## erbium oxyfluoride (R3̄m), temp. 300 K
r2SCAN meta-GGA results
50% thermal conductivity accumulation frequency at 100 nm grain size: 94 cm-1
90% thermal conductivity accumulation frequency at 100 nm grain size: 244 cm-1